Calculated properties

monoclinic Ca3Ga2Ge4 [C2/m] | DFT-r2SCAN | volume: 22 Å^3/atom
tetragonal SrMg2Sn2(100) slab [P4/nmm], 7.1 Å thin film | MS-PBEl (remark: doubtful: it includes the strain energy of another functional's geometry) | surface formation energy: 0.6 J/m2
rhombohedral Sn3Si13 [R3m], neutral point defect V_Sn (site 2 of 3), 48-atom supercell | DFT-r2SCAN | average outward displacement of the defect's nearest neighbors: -0.570 Å | maximum atomic displacement in the host lattice: 0.725 Å
SnB2TiO6 [R-3], neutral O vacancy, 40-atom cell, from the pure elements | DFT-HSE06 (remark: doubtful: it includes the strain energy of another functional's geometry) | defect formation enthalpy ΔHf: 5.7 eV